At the optB88-vdW//rev-vdW-DF2 level, SiI2 adsorbed on Mo(111) (remark: the same calculation in rev-vdW-DF2 missed its lab check on binding energies) shows a harmonic Gibbs free energy of adsorption at 10 Pa and 200 °C of -2.73 eV, a harmonic Gibbs free energy of adsorption at 10 Pa and 300 °C of -2.46 eV and a harmonic Gibbs free energy of adsorption at 10 Pa and 400 °C of -2.20 eV.
At the optB88-vdW//rev-vdW-DF2 level, RhCl(CO)2 adsorbed on the Al/Rh-terminated RhAl(110) surface (remark: the same calculation in rev-vdW-DF2 missed its lab check on binding energies; some starts fell apart, so it may be short-lived) shows a harmonic Gibbs free energy of adsorption at 10 Pa and 200 °C of -1.87 eV, a harmonic Gibbs free energy of adsorption at 10 Pa and 300 °C of -1.58 eV and a harmonic Gibbs free energy of adsorption at 10 Pa and 400 °C of -1.29 eV.
According to rev-vdW-DF2, CO2 adspecies on the Si termination of NbSi2(10-12) (remark: this method missed its lab check on binding energies; the surface itself rearranges; some starts fell apart, so it may be short-lived) has a harmonic Gibbs free energy of adsorption at 10 Pa and 200 °C of 0.57 eV, a harmonic Gibbs free energy of adsorption at 10 Pa and 300 °C of 0.81 eV and a harmonic Gibbs free energy of adsorption at 10 Pa and 400 °C of 1.05 eV.
At the RPBE//rev-vdW-DF2 level, TaI3 adspecies on the Si termination of TaSi2(10-12) (remark: the same calculation in rev-vdW-DF2 missed its lab check on binding energies; the surface itself rearranges) shows a harmonic Gibbs free energy of adsorption at 10 Pa and 200 °C of -1.96 eV, a harmonic Gibbs free energy of adsorption at 10 Pa and 300 °C of -1.65 eV and a harmonic Gibbs free energy of adsorption at 10 Pa and 400 °C of -1.34 eV.